{"compound": "the gas-phase insertion RhCl3 + SiHCl → Rh(SiHCl2)Cl2", "method": "ωB97X-D3(BJ)", "remark": "a ground state's spin is unsure", "Rh···Cl distance for the cleaved bond in the product [Å]": 3.37, "Mayer bond order between the formerly bonded Rh and Cl atoms in the product": 0.07, "Rh–Si internuclear separation for the product's new bond [Å]": 2.22, "MBO(Rh–Si) for the new bond in the product": 1.04, "Si–Cl internuclear separation for the product's new bond [Å]": 2.04, "MBO(Si–Cl) for the new bond in the product": 1.16}
{"compound": "entrance-channel complex of the gas-phase RhCl3 + SiH2Cl2 → Rh(SiHCl2)Cl2 + HCl silylation", "system": "2S+1 = 1", "method": "ωB97X-D3(BJ)", "length of the additional Rh-Cl bond between the two reactants [Å]": 2.54, "MBO of the extra Rh–Cl bond between the two reactants": 0.35, "length of the additional Rh-H bond between the two reactants [Å]": 1.72, "MBO of the extra Rh–H bond between the two reactants": 0.33, "Hirshfeld group charge Q of the atoms originating from the first reactant [e]": -0.22}